Calculated properties

Cs₄Ca₂Cl₄IBr₃ (space group #38) (+1% uniaxial strain along [010], other dimensions held) was studied in HSE06, where its theoretical Eg equals 5.43 eV.

Within GW (G0W0 from r2SCAN), Cs₂CaZn₂S₄ (space group #12) (on the lattice of Cs2CaCd2S4) is found to have a theoretical Eg of 4.00 eV.

Within HSE06, LaRh₂Si₂ (space group #139) (on the lattice of URh2Si2) is found to have a theoretical Eg of 0.00 eV.

ZnInSbTe (space group #160) (on the lattice of ZnInAsTe) was studied in PBEsol, where its theoretical Eg equals 0.47 eV.

Within HSE06, Cs₆TeSO₈F₂ (space group #216) (-3% biaxial strain in the (111) plane) is found to have a theoretical Eg of 4.22 eV.

FeInO4 (space group P21/c) (on the lattice of RuInO4) was studied in PBEsol+DMFT, where its theoretical Eg equals 0.73 eV.

Within HSE06, Pb₂SnTi₃O₉ (space group #123) (at 2 GPa) is found to have a theoretical Eg of 2.31 eV.

NiPdZn₁₀ (space group #44) (+2.25% uniaxial strain along [010]) was studied in PBEsol+DMFT, where its theoretical Eg equals 0.00 eV.

Within HSE06, CuP2MoSe6 (space group C2) is found to have a theoretical Eg of 1.16 eV.

Within HSE06+D3, SO₂ (space group #41) (+2% uniaxial strain along [010], other dimensions held) is found to have a theoretical Eg of 4.59 eV.

Within LDA, TaMoCo₃Cu (space group #160) is found to have a theoretical Eg of 0.00 eV.

Within TPSSh, Ca₄SbS₂Cl (space group #139) is found to have a theoretical Eg of 1.85 eV.